First-principles data

At the r²SCAN on r²SCAN+rVV10 geometries level, a surface Mo atom (bonded to 10 Mo, and to O of the adsorbate; 0.2 Å above the adsorbate-free surface's top heavy atom; one of 2 alike) beside intact adsorbed Mo(CO)6 on adsorbate-free Mo (110) facet (at a coverage of 0.89/nm²) (remark: partly dissociated, with a bond stretched by over 18%) shows a ground-state Bader charge of Mo of 0.18 e and a net Bader charge of the core-ionized molybdenum atom, core-hole charge included of -0.23 e.